DFT results

At the r2SCAN+rVV10 level, C17H13NO3 in P-1 shows an average volume of carbon atoms by Bader partitioning of 9.9 Å³, an average volume of hydrogen atoms by Bader partitioning of 6.4 Å³, an average volume of oxygen atoms by Bader partitioning of 16.4 Å³ and an average volume of nitrogen atoms by Bader partitioning of 10.8 Å³. At the DFT-r2SCAN level, cubic SrCu₇O₁₂ in Im3̄, no. 204 shows an average volume of strontium atoms by Bader partitioning of 13.6 Å³, an average volume of copper atoms by Bader partitioning of 7.8 Å³ and an average volume of oxygen atoms by Bader partitioning of 10.3 Å³. At the DFT-r2SCAN level, monoclinic NaAlF₄ (sodium tetrafluoroaluminate) in P2₁/c, no. 14 shows an average volume of sodium atoms by Bader partitioning of 8.4 Å³, an average volume of aluminum atoms by Bader partitioning of 3.0 Å³ and an average volume of fluorine atoms by Bader partitioning of 14.2 Å³. According to r2SCAN+rVV10, CsYCdS3 in Cmcm has an average volume of cesium atoms by Bader partitioning of 37.2 Å³, an average volume of yttrium atoms by Bader partitioning of 14.6 Å³, an average volume of cadmium atoms by Bader partitioning of 18.6 Å³ and an average volume of sulfur atoms by Bader partitioning of 32.9 Å³. At the DFT-r2SCAN level, Ba2SrWO6 in Pn-3 shows an average volume of barium atoms by Bader partitioning of 24.1 Å³, an average volume of strontium atoms by Bader partitioning of 15.2 Å³, an average volume of tungsten atoms by Bader partitioning of 8.5 Å³ and an average volume of oxygen atoms by Bader partitioning of 14.5 Å³. At the r2SCAN+rVV10 level, monoclinic Cd₂PdBr₈ in C2/m, no. 12 shows an average volume of cadmium atoms by Bader partitioning of 19.2 Å³, an average volume of palladium atoms by Bader partitioning of 14.4 Å³ and an average volume of bromine atoms by Bader partitioning of 34.2 Å³. At the DFT-r2SCAN level, Nd4Ge3S12 in R3c shows an average volume of neodymium atoms by Bader partitioning of 19.1 Å³, an average volume of germanium atoms by Bader partitioning of 12.2 Å³ and an average volume of sulfur atoms by Bader partitioning of 26.9 Å³. According to r2SCAN+U+rVV10, monoclinic Fe(H₂PO₄)₂·2H₂O in P2₁/c, no. 14 has an average volume of iron atoms by Bader partitioning of 9.7 Å³, an average volume of hydrogen atoms by Bader partitioning of 1.4 Å³, an average volume of phosphorus atoms by Bader partitioning of 2.8 Å³ and an average volume of oxygen atoms by Bader partitioning of 16.1 Å³. According to r2SCAN+rVV10, orthorhombic Na₂CaMgBi₂ in Pmc2₁, no. 26 has an average volume of sodium atoms by Bader partitioning of 11.2 Å³, an average volume of calcium atoms by Bader partitioning of 16.2 Å³, an average volume of magnesium atoms by Bader partitioning of 8.7 Å³ and an average volume of bismuth atoms by Bader partitioning of 63.5 Å³. According to DFT-r2SCAN, hexagonal CaNi₆Sb₄ in P6̄m2, no. 187 has an average volume of calcium atoms by Bader partitioning of 13.2 Å³, an average volume of nickel atoms by Bader partitioning of 13.5 Å³ and an average volume of antimony atoms by Bader partitioning of 21.7 Å³. According to DFT-r2SCAN, rhombohedral LiTl₂Np₃O₁₂ in R3̄m, no. 166 has an average volume of lithium atoms by Bader partitioning of 2.9 Å³, an average volume of thallium atoms by Bader partitioning of 35.5 Å³, an average volume of neptunium atoms by Bader partitioning of 13.3 Å³ and an average volume of oxygen atoms by Bader partitioning of 15.8 Å³. According to DFT-r2SCAN, Nd2B8O15 in P2/c has an average volume of neodymium atoms by Bader partitioning of 15.9 Å³, an average volume of boron atoms by Bader partitioning of 1.1 Å³ and an average volume of oxygen atoms by Bader partitioning of 11.4 Å³.